Computed values

| crystal | case | method | remark | result |
|---|---|---|---|---|
| a free-standing (101) film of 6 cation layers cut from tetragonal (P42/nmc) HfO2 | indexed on a 3.6 × 3.6 × 5.2 Å cell, with 2 H2O taken up on each face, doped with 2 Y for Hf and 1 O vacancy per 45 Å² cell, dopants in the outermost cation layer at the face with the lower vacuum level before doping | one-shot HSE06 on r2SCAN+rVV10 orbitals and geometries | the same calculation in r2SCAN+rVV10 missed its lab check; includes the doped film's leaving its phase; the doped film is only metastable with the dopants in the middle | yttrium segregation energy with respect to the slab center (negative values favor segregation) -0.397 eV per Y |
| single He atom inserted into amorphous WN | in one cell, at the most stable site, with nearby atoms N 2.33, N 2.38, N 2.39, N 2.41, N 2.42, N 2.42, N 2.48, W 2.69, W 2.87, W 2.89, W 2.94, W 2.96, W 3.21, W 3.22 Å away | r2SCAN | a learned potential made the glass | ν_min of the three He modes (host fixed) 359 cm⁻¹; frozen-host He vibrational frequency ν2 (second of three in ascending order) 467 cm⁻¹; ω_max of the three He vibrational modes in the frozen-host approximation 516 cm⁻¹ |